First-principles data

Task: estimate the ωB97M-V//ωB97X-D3(BJ) result for the gas-phase dissociation CrO2(OH)(OtBu)⁻ → CrO2(OtBu) + OH⁻ (remark: not checked against measurements; the double hybrid and the other functionals disagree).
Answer: energy of dissociation at 0 K 4.42 eV

Task: estimate the ωB97M-V//ωB97X-D3(BJ) result for the gas-phase dissociation S(NHMe)(NEtMe)⁺ → S(NEtMe)⁺ + NHMe (remark: not checked against measurements).
Answer: energy of dissociation at 0 K 2.59 eV

Q: What does ωB97M-V//ωB97X-D3(BJ) give for the gas-phase dissociation WCl5(OSiMe3)⁺ → WCl4(OSiMe3) + Cl⁺ (remark: not checked against measurements; the ion is at best metastable)?
A: The energy of dissociation at 0 K is 5.53 eV.

Task: estimate the ωB97M-V//ωB97X-D3(BJ) result for the gas-phase dissociation CoCp(C2Me2)(CO)⁺ → CoCp(C2Me2)⁺ + CO (C2Me2: 2-butyne) (remark: not checked against measurements; the double hybrid and the other functionals disagree).
Answer: energy of dissociation at 0 K 0.88 eV

Task: estimate the ωB97M-V//ωB97X-D3(BJ) result for the gas-phase dissociation W(CO)4(PMe3)⁺ → W(CO)4⁺ + PMe3 (remark: not checked against measurements; far from the other functionals).
Answer: energy of dissociation at 0 K 3.02 eV

Q: What does ωB97M-V//ωB97X-D3(BJ) give for the gas-phase dissociation Hf(MeCp)(NMe2)2⁺ → Hf(MeCp)(NMe2) + NMe2⁺ (rearranged) (remark: not checked against measurements; a ground state's spin is unsure; spin-contaminated)?
A: The energy of dissociation at 0 K is 4.48 eV.

Q: What does ωB97M-V//ωB97X-D3(BJ) give for the gas-phase dissociation ScCl2(NMe2)⁺ → ScCl(NMe2)⁺ + Cl (remark: not checked against measurements)?
A: The energy of dissociation at 0 K is 3.16 eV.

Q: What does ωB97M-V//ωB97X-D3(BJ) give for the gas-phase dissociation Si(allyl)(OMe)3⁺ → Si(allyl)(OMe)2 + OCH3⁺ (rearranged) (remark: not checked against measurements)?
A: The energy of dissociation at 0 K is 3.93 eV.

Task: estimate the ωB97M-V//ωB97X-D3(BJ) result for the gas-phase dissociation Co(vtms)(CO)(NO)⁺ (rearranged) → Co(CO)(NO)⁺ + SiMe3(vinyl) (vtms: vinyltrimethylsilane) (remark: not checked against measurements; spin-contaminated).
Answer: energy of dissociation at 0 K 1.89 eV

Q: What does ωB97M-V//ωB97X-D3(BJ) give for the gas-phase dissociation HfCl4(NCMe)⁻ (rearranged) → HfCl3(NCMe)⁻ + Cl (NCMe: acetonitrile) (remark: not checked against measurements; the ion may have a lower form)?
A: The energy of dissociation at 0 K is 3.19 eV.

Q: What does ωB97M-V//ωB97X-D3(BJ) give for the gas-phase dissociation PCl2(NiPr2)⁻ → PCl(NiPr2)⁻ + Cl (remark: not checked against measurements)?
A: The energy of dissociation at 0 K is 3.01 eV.

Task: estimate the ωB97M-V//ωB97X-D3(BJ) result for the gas-phase dissociation RhCp(NCMe)⁻ → Rh(NCMe) + Cp⁻ (NCMe: acetonitrile) (remark: not checked against measurements; the ion may have a lower form).
Answer: energy of dissociation at 0 K 2.74 eV

Task: estimate the ωB97M-V//ωB97X-D3(BJ) result for the gas-phase dissociation NiF(iPr-amd)⁺ → Ni(iPr-amd)⁺ + F (iPr-amd: N,N'-diisopropylacetamidinato) (remark: not checked against measurements; a ground state's spin is unsure).
Answer: energy of dissociation at 0 K 3.71 eV

Task: estimate the ωB97M-V//ωB97X-D3(BJ) result for the gas-phase dissociation SbH2(OSiMe3)⁻ → SbH(OSiMe3) + H⁻ (remark: not checked against measurements).
Answer: energy of dissociation at 0 K 2.24 eV

Q: What does ωB97M-V//ωB97X-D3(BJ) give for the gas-phase dissociation Hf(SiH3)(NMe2)3⁻ → Hf(SiH3)(NMe2)2 + NMe2⁻ (remark: not checked against measurements; the ion is at best metastable; a dipole-bound anion wouldn't show in this basis)?
A: The energy of dissociation at 0 K is 3.74 eV.

Q: What does ωB97M-V//ωB97X-D3(BJ) give for the gas-phase dissociation RhCp(vtms)(CO)⁻ → RhCp(vtms)⁻ (rearranged) + CO (vtms: vinyltrimethylsilane) (remark: not checked against measurements; far from the other functionals)?
A: The energy of dissociation at 0 K is 0.83 eV.

Q: What does ωB97M-V//ωB97X-D3(BJ) give for the gas-phase dissociation Zr(NMe2)3(OSiH3)⁺ → Zr(NMe2)2(OSiH3)⁺ + NMe2 (remark: not checked against measurements)?
A: The energy of dissociation at 0 K is 2.30 eV.

Task: estimate the ωB97M-V//ωB97X-D3(BJ) result for the gas-phase dissociation ZrH(iPr)3⁻ (rearranged) → ZrH(iPr)2 + iPr⁻ (remark: not checked against measurements).
Answer: energy of dissociation at 0 K 3.31 eV

Task: estimate the ωB97M-V//ωB97X-D3(BJ) result for the gas-phase dissociation CoF(iPr-amd)⁺ → CoF + iPr-amd⁺ (rearranged) (iPr-amd: N,N'-diisopropylacetamidinato) (remark: not checked against measurements; a ground state's spin is unsure; spin-contaminated).
Answer: energy of dissociation at 0 K 1.92 eV

Q: What does ωB97M-V//ωB97X-D3(BJ) give for the gas-phase dissociation SbCl2(NEtMe)⁻ → SbCl2 + NEtMe⁻ (remark: not checked against measurements)?
A: The energy of dissociation at 0 K is 3.27 eV.

Task: estimate the ωB97M-V//ωB97X-D3(BJ) result for the gas-phase dissociation SbCl2(NEt2)⁻ → SbCl2⁻ + NEt2 (remark: not checked against measurements; a ground state's spin is unsure).
Answer: energy of dissociation at 0 K 1.97 eV

Task: estimate the ωB97M-V//ωB97X-D3(BJ) result for the gas-phase dissociation Mo(NMe2)2⁺ → Mo(NMe2) + NMe2⁺ (rearranged) (remark: not checked against measurements).
Answer: energy of dissociation at 0 K 3.03 eV

Task: estimate the ωB97M-V//ωB97X-D3(BJ) result for the gas-phase dissociation MnCp(CO)(PH3)⁻ → MnCp(CO)⁻ + PH3 (remark: not checked against measurements; spin-contaminated).
Answer: energy of dissociation at 0 K 0.57 eV

Q: What does ωB97M-V//ωB97X-D3(BJ) give for the gas-phase dissociation Mg(SiMe3)2⁺ → Mg(SiMe3)⁺ + SiMe3 (remark: not checked against measurements)?
A: The energy of dissociation at 0 K is 1.39 eV.

Q: What does ωB97M-V//ωB97X-D3(BJ) give for the gas-phase dissociation AsMe2(OtBu)⁺ → AsMe(OtBu) + CH3⁺ (remark: not checked against measurements)?
A: The energy of dissociation at 0 K is 4.47 eV.

Task: estimate the ωB97M-V//ωB97X-D3(BJ) result for the gas-phase dissociation Cr(CO)4(NMe3)⁻ → Cr(CO)4⁻ + NMe3 (remark: not checked against measurements).
Answer: energy of dissociation at 0 K 0.89 eV

Q: What does ωB97M-V//ωB97X-D3(BJ) give for the gas-phase dissociation Hf(NMe2)3(O2CH)⁺ → Hf(NMe2)3⁺ + O2CH (remark: not checked against measurements)?
A: The energy of dissociation at 0 K is 4.32 eV.

Task: estimate the ωB97M-V//ωB97X-D3(BJ) result for the gas-phase dissociation LaCl3(CO)⁻ → LaCl2(CO)⁻ + Cl (remark: not checked against measurements).
Answer: energy of dissociation at 0 K 5.61 eV

Task: estimate the ωB97M-V//ωB97X-D3(BJ) result for the gas-phase dissociation MnCp(CO)(SMe2)⁻ (in loosely held pieces) → MnCp(SMe2)⁻ (as loosely held pieces) + CO (remark: not checked against measurements; a ground state's spin is unsure; spin-contaminated).
Answer: energy of dissociation at 0 K 0.56 eV

Task: estimate the ωB97M-V//ωB97X-D3(BJ) result for the gas-phase dissociation ScEt2(NH2)⁺ → ScEt2 + NH2⁺ (remark: not checked against measurements).
Answer: energy of dissociation at 0 K 8.29 eV

Task: estimate the ωB97M-V//ωB97X-D3(BJ) result for the gas-phase dissociation MoCl(NCMe)2⁻ → Mo(NCMe)2⁻ + Cl (NCMe: acetonitrile) (remark: not checked against measurements; the ion may have a lower form).
Answer: energy of dissociation at 0 K 4.83 eV

Task: estimate the ωB97M-V//ωB97X-D3(BJ) result for the gas-phase dissociation Mg(OH)(dmap)⁻ → Mg(dmap)⁻ + OH (dmap: 1-dimethylamino-2-propoxo) (remark: not checked against measurements; the ion is at best metastable; a dipole-bound anion wouldn't show in this basis).
Answer: energy of dissociation at 0 K 3.98 eV